Calculated properties

DFT-r2SCAN run on Ta₂NbIr₃Ga₃ (Amm2, No. 38) finished: volume = 15.5 Å^3/atom
DFT (LDA) run on NaCu₂VTe₄ (P4̄2m, No. 111) finished: orientationally averaged effective hole mass (harmonic average) = 0.488 mₑ